DFT results

Measurements on ZnS (P63mc) find a band gap of 3.85 eV (4H). With an optimally tuned hybrid with spin-orbit coupling, we obtain for 4H-ZnS (P63mc) a theoretical electronic band gap of 4.0 eV. Calculations on Ba2Cu2ZrS5 (C2/m) with HSE06+D3 yield a theoretical electronic band gap of 0.9 eV.